Computed values

zinc blende indium monophosphide in F4̄3m, #216, Er incorporated on the In sublattice, defect conc. 1E20/cm³, charge 0 by PBEsol (partly with r2SCAN force constants) + T-matrix and Boltzmann transport (remark: the same calculation in r2SCAN missed its lab check) => κ_lat(200 K) 28.8 W/mK, κ_lat(400 K) 15.9 W/mK, κ_lat(600 K) 10.7 W/mK
gaseous W(NtBu)⁺, cation of: (tert-butylimido)tungsten by ωB97M-V//ωB97X-D3(BJ) => GS spin multiplicity 4
GaN(10-10) surface, no adsorbates or surface termination groups, reaction MoO2Cl2 → MoO2Cl* + Cl* (dissociative adsorption), surface cell area 0.99 nm² by rev-vdW-DF2//r2SCAN+rVV10 (remark: r2SCAN+rVV10 missed its lab check on barriers; a higher saddle may lie on the way; the saddle covers only a later part of the step; the saddle may be that of another motion) => Ea from the start of the path 0.48 eV, ETS − E(separated reactants) -2.64 eV, reverse barrier height Eb,rev 0.43 eV
dissociation of adsorbed CH3CH2CH2C into adsorbed CH3CH2CHC and H on the Co/Si-terminated CoSi(100) surface by optB88-vdW//rev-vdW-DF2 (remark: not checked against measurements) => reaction energy E_rxn, non-interacting separate adsorbates 0.41 eV